First-principles data

Formula; Space group; Case; Functional; Remark; Result
β-Si3N4; P63/m; Sb on N's site, on the N site with 3 Si neighbours at a mean 1.74 Å, net spin 0 μB at charge +2 and 1 μB at charge +1, in a metastable form at charge +2; HISS + one-dimensional multiphonon theory with HSE06 coupling; "it has rearranged away from the named sites; one charge is never the lowest (negative U); depends on where the coupling is taken; such values missed their lab check badly, and real capture can be far faster"; direct non-radiative multiphonon capture cross-section for holes at room temperature, defect initially in charge state +1 7.8e-21 cm²
hexagonal GaN; -; nitrogen vacancy complexed with a silicon-for-gallium substitution, M_tot = 1 μ_B at q = +3, M_tot = 0 μ_B at q = +2, metastable state at q = +2; DD-r2SCAN + one-dimensional multiphonon theory with HSE06 coupling; "one charge is never the lowest (negative U); the pair isn't bound at some charges; from an extrapolated curve; other routes probably dominate; such values missed their lab check badly, and real capture can be far faster"; electron trapping cross-section at room temperature, direct multiphonon mechanism, trap charge +3 before capture 5.1e-23 cm²